Simulation summary

Q: What does MGGAC give for the PtTi2Si2 (100) surface [P4/mbm] (d_slab = 9.3 Å)?
A: The D(E) averaged from about 0.2 eV below to about 0.2 eV above E_F is 0.709 states/eV per atom.

Task: estimate the r²SCAN result for VHfTaC3 [I4mm].
Answer: D(E) averaged from about 0.2 eV below to about 0.2 eV above E_F 0.474 states/eV per atom

Task: estimate the r2SCAN+D3(BJ)+SOC result for the (001) surface of Y6Ru5Ag [Immm] (7.2 Å film).
Answer: calculated E_gap 0.00 eV

Task: estimate the N12 result for cadmium at the zinc position (Cd_Zn) in a sheet of MoZnO4 (1 out of 6) (remark: doubtful).
Answer: valence band maximum below the vacuum level 7.61 eV